PBEsol gives neutral fluorine in an interstitial position (Fᵢ) in In₂Ga₂N₃As [Cm, #8] (32-atom simulation cell, with respect to the elemental phases) (remark: doubtful) an E_f of -3.02 eV.

r2SCAN predicts that a (101̄0)-oriented surface of V₂W₇ [P3̄m1, #164] (film thickness 15.2 Å) has an average DOS within approximately ±0.2 eV of the Fermi level of 0.530 states/eV per atom.

MACE-MPA-0 (machine-learned potential) gives a (101̄0)-oriented surface of Zr₂VFe₃ [P6₃/mmc, #194] (film thickness 13.0 Å) a γ_surf of 2.35 J/m2.

HSE06 gives In substituting for Zn (site 1 of 4) in Cd2Zn4S3Se3 [Pm] (1 in 8) a computed maximum gap around the Fermi energy of 1.664 eV and a computed gap between the highest occupied and lowest unoccupied levels of 0.000 eV.

rev-vdW-DF2 predicts that a neutral N vacancy (site 2 of 4) in NbW2AlN4 [Pm] (32-atom cell, from the pure elements) (remark: doubtful: it includes the strain energy of another functional's geometry) has an E_f of 1.49 eV.

HSE06 predicts that a slab model of the (010) surface of MgPd₃P (about 8 Å thick, orientation given in the ordered crystal's axes, with lithium in place of the outermost magnesium) has a computed energy band gap of 0.00 eV.

PBEsol predicts that Y₅Au₂Sb [I4/mcm, #140] has an average DOS within approximately ±0.4 eV of the Fermi level of 0.899 states/eV per atom.

HSE06 gives a lead-for-barium substitution (PbBa) in Ba₂TiSnO₆ [Fm3̄m, #225] (1 in every 8 substituted) a computed maximum gap around the Fermi energy of 4.609 eV and a computed gap between the highest occupied and lowest unoccupied levels of 4.609 eV.

GFN1-xTB (tight binding) gives InAl2Ga2P3As2 [Cm] an atomic volume of 22.7 Å3/atom.

PBEsol gives a (100)-oriented surface of RaCd₂P₂ [I4/mmm, #139] (film thickness 8.5 Å) (remark: doubtful) a work function of 3.60 eV.

BEEF-vdW predicts that ScCoFeGe2 [I-4m2] has an average DOS within approximately ±0.4 eV of the Fermi level of 0.742 states/eV per atom.

HSE06 gives Ag substituting for Mg in SrMg2AuGa [I4mm] (1 in 10) an average DOS within approximately ±0.4 eV of the Fermi level of 0.473 states/eV per atom.

vdW-DF-cx predicts that a lead-for-bismuth substitution (PbBi) in rhombohedral Ba₂BiTaO₆ (1 in every 4 substituted) (remark: doubtful: it includes the strain energy of another functional's geometry) has a substitutional energy of 0.90 eV.

MVS gives the (110) surface of VWCr2 [Fm-3m] (6.2 Å film) a work function of 4.96 eV.

HSE12 predicts that a slab model of the (100) surface of KNa₂VO₄ (about 14 Å thick, orientation given in the ordered crystal's axes, with selenium in place of the outermost oxygen) has a computed energy band gap of 2.98 eV.

When TiO2 (rutile, P42/mnm) is measured, the electron affinity is 4 eV (single crystal, vacuum-reduced n-type, derived using Au work function 4.9 eV, Au Schottky barrier height). r2SCAN predicts that a (001)-oriented surface of titanium dioxide (TiO₂) [Pnma, #62] (film thickness 4.5 Å) has an electron affinity of 4.10 eV.